[LDA] P42/nmc-phase Hf0.5Zr0.5O2 whose cation sites are 12.5% La and whose O sites are 3.12% vacant, the vacancies compensating the dopant, clamped to the polar phase's (111) plane at -2% biaxial strain, in its own lowest orientation, one quasi-random Hf14Zr14La4O62 cell (remark: the same calculation in r2SCAN+rVV10 missed its lab check; the tetragonal cell is distorted, and is tetragonal only on average): energy relative to the antipolar Pbca film = -49.8 meV per formula unit